PBEsol on HSE06 geometries run on hexagonal lanthanum(III) oxide [#164], complex formed by a N dopant on an O site and a vacant La site, charge +1, spin 1/2, on the O site with 4 La at a mean 2.39 Å, about C1 symmetry, nucleus: La with 7 O at 2.35 to 2.68 Å and 1 N at 3.24 Å, 3.24 Å from the atom with the most spin (remark: the isotropic part lacks core polarization) finished: ¹³⁹La isotropic hyperfine coupling constant = 1.28 MHz, anisotropic HF constant b of ¹³⁹La (defined by A∥ = a + 2b) = 1.42 MHz